First-principles data

[PBEsol] WPtAu (space group P4/nmm), (110)-oriented surface, 9.8 Å thick: vacuum work function = 5.00 eV
[r2SCAN+D3(BJ)-ATM+SOC] TaPtCuZn (space group F-43m), (110)-oriented surface, 8.7 Å thick: vacuum work function = 4.58 eV
[r2SCAN+SOC] Mg3La2Pd2 (space group C2/m), (100)-oriented surface, 4.8 Å thick: vacuum work function = 2.58 eV
[HISS] In8Al (space group I4/mmm), (100)-oriented surface, 20.3 Å thick: vacuum work function = 4.03 eV
[vdW-DF-cx] MoRuAl4 (space group Cmmm), (010)-oriented surface, 12.7 Å thick: vacuum work function = 3.68 eV
[SOGGA] NbV5 (space group P-3m1), (10-10)-oriented surface, 3.7 Å thick: vacuum work function = 4.20 eV
[r2SCAN+SOC] ZrNiAuAl (space group P-3m1), (10-10) surface, 3.7 Å film: vacuum work function = 3.82 eV
[MS1] PdAu (space group Pmma), (100)-oriented surface, 4.7 Å thick: vacuum work function = 5.31 eV
[r²SCAN] YPd2Au8 (space group C2/m), (100)-oriented surface, 21.6 Å thick: vacuum work function = 4.74 eV
[r²SCAN] AuGa (space group P6_3/mmc), (11-20)-oriented surface, 3.8 Å thick (remark: doubtful): vacuum work function = 4.82 eV
[LDA] TiAuAl, (11-20) film, about 9 Å thick, with Ga for the outermost Al: vacuum work function = 4.89 eV
[HSE06] kotulskite (PdTe) (space group P6_3/mmc), (10-10)-oriented surface, 14.4 Å thick: vacuum work function = 4.96 eV
[HSE06] BaMg2Ga6 (space group Immm), (100) surface, 4.3 Å film: vacuum work function = 3.04 eV
[PBEsol] La3Ti2N6 (space group I4/mmm), (101) surface, 7.7 Å film: vacuum work function = 4.04 eV
[PBEsol] Sc5C (space group R-3m), (11-20) surface, 4.9 Å film: vacuum work function = 3.16 eV
[LDA] TiW3 (space group Fm-3m), (110) surface, 11.1 Å film: vacuum work function = 4.93 eV
[HSE06] SrMg2Y (space group P4/mmm), (110)-oriented surface, 8.4 Å thick: vacuum work function = 3.11 eV
[optB88-vdW] VRh5, (010) film, roughly 11 Å in thickness, outermost Rh sites occupied by Pd: vacuum work function = 4.78 eV
[r2SCAN+SOC] Ir2Cu3 (space group R-3m), (10-11)-oriented surface, 9.2 Å thick: vacuum work function = 4.92 eV
[vdW-DF-cx] Y2Zn6Ge3 (space group P-62m), (10-10)-oriented surface, 6.5 Å thick: vacuum work function = 3.45 eV
[r²SCAN] Fe3Sn, (10-10) film, ≈9-Å-thick layer: vacuum work function = 4.56 eV
[PBEsol] Ta2MoGa (space group P4/mmm), (110) surface, 4.7 Å film: vacuum work function = 4.92 eV
[HSE06] Hf2IrCo2, (100) film, roughly 10 angstroms thick, using the ordered phase's crystallographic axes, outermost cobalt atoms replaced by iron (remark: doubtful): vacuum work function = 3.39 eV
[r²SCAN] Pt2Ni3Al5 (space group P4/mmm), (110) surface, 8.3 Å film: vacuum work function = 4.87 eV
[r²SCAN] BaPtGa3, (100) film, roughly 11 Å in thickness, outermost Ga sites occupied by In: vacuum work function = 3.56 eV
[HSE06] Pt2NiCu3 (space group I4_1/amd), (001)-oriented surface, 11.0 Å thick: vacuum work function = 5.30 eV
[r²SCAN] RuCuO4, (010) film, ~9 Å thick ({100} of the parent tetragonal lattice), outermost O replaced by N: vacuum work function = 6.17 eV
[PBEsol] ScAlN2, (001) film, approximately 8 Å thick, {100} in cubic notation, with yttrium replacing the outermost scandium: vacuum work function = 2.08 eV
[vdW-DF-C09] CrCoP (space group Pnma), (001)-oriented surface, 13.1 Å thick: vacuum work function = 4.22 eV
[r2SCAN+SOC] Ta3Mo2 (space group I4/mmm), (110)-oriented surface, 9.1 Å thick: vacuum work function = 4.71 eV
[PBEsol] Ag5Al, (11-20) film, approximately 9 Å thick, {110} in cubic notation, with cadmium replacing the outermost silver: vacuum work function = 4.11 eV
[r²SCAN] Ba2MoO4 (space group I4/mmm), (001)-oriented surface, 20.2 Å thick (remark: doubtful: the cell, or its vacuum, may be too small for this result): vacuum work function = 1.10 eV